TiW (010) (#59), top layer TiW, then TiW
functional: r²SCAN
surface energy: 2.61 J/m2

AlCNb$_2$ MAX phase (10-11), top layer half a plane of C, then Al
functional: r²SCAN
surface energy: 2.39 J/m2

InNi$_2$Zr$_2$ (201) (#127), top layer Ni, then Zr
functional: r²SCAN
surface energy: 1.70 J/m2

marcasite-type RuSb2 (Pnnm), (010) surface, ending in Sb over Ru
functional: r²SCAN
surface energy: 1.19 J/m2

HoCoGe2 (Cmcm), (001) surface, ending in HoCoGe2 over HoCoGe2
functional: r²SCAN
surface energy: 1.22 J/m2

H$_7$LiMg$_2$Ru (10-10) (#194), top layer Mg$_2$H$_3$, then 4 H
functional: r²SCAN
surface energy: 0.48 J/m2

LaPd$_5$Si$_2$ (103) (#71), top layer Si, then 2 Pd
functional: r²SCAN
surface energy: 1.24 J/m2

La5Ru3Al2 (I213), (100) surface, ending in half a plane of La2Ru2 over La
functional: r²SCAN
surface energy: 1.08 J/m2

GaO$_4$Ru (001) (#14), top layer 2 O, then GaRu
functional: r²SCAN
surface energy: 1.46 J/m2

Ca$_2$Ge (100) (#62), top layer Ca, then Ca and 2 Ge
functional: r²SCAN
surface energy: 0.74 J/m2

In$_6$IrSr (100) (#51), top layer half a plane of In, then In
functional: r²SCAN
surface energy: 0.77 J/m2

ReO3-type AlF$_3$ (100), top layer half a plane of F, then AlF$_2$
functional: r²SCAN
surface energy: 1.01 J/m2

CuErSn (21-30) (#194), top layer Cu (out of CuSn), then Sn (out of CuSn) and 2 Er
functional: r²SCAN
surface energy: 1.48 J/m2

Fe3AlC (R-3m), (01-12) surface, ending in half a plane of Fe over FeAlC
functional: r²SCAN
surface energy: 2.42 J/m2

Cl$_5$CoCs$_3$ (101) (#140), top layer half a plane of Cl, then Cl and Cs
functional: r²SCAN+U+rVV10
surface energy: 0.27 J/m2

Mn5GaSe8 (F-43m), (110) surface, ending in MnSe (out of MnSe2) over Se (out of MnSe2) and Mn3GaSe4
functional: r²SCAN
surface energy: 0.72 J/m2

semi-Heusler CuMnSb (110), top layer half a plane of CuMnSb, then CuMnSb
functional: r²SCAN
surface energy: 0.96 J/m2

GeMnNi$_6$ (201) (#123), top layer GeMnNi6, then GeMnNi6
functional: r²SCAN
surface energy: 1.91 J/m2

Nb$_2$O$_7$Sr$_3$ (001) (#139), top layer O, then Sr
functional: r²SCAN
surface energy: 0.87 J/m2

Nd$_3$Pt$_7$Sb$_4$ (100) (#12), top layer NdPtSb, then Sb
functional: r²SCAN
surface energy: 0.69 J/m2

YIrSn (Pnma), (100) surface, ending in Y over Sn
functional: r²SCAN
surface energy: 1.33 J/m2

Ca$_3$SrTe$_4$ (201) (#65), top layer Ca3SrTe4, then Ca3SrTe4
functional: r²SCAN+rVV10
surface energy: 0.45 J/m2

bodieite (Bi$_2$O$_{10}$STe$_2$), (310)-oriented surface, top layer Bi, then BiO
functional: r²SCAN
surface energy: 0.32 J/m2

Co3In2O8 (C2/m), (110) surface, ending in O over O and In
functional: r²SCAN
surface energy: 1.41 J/m2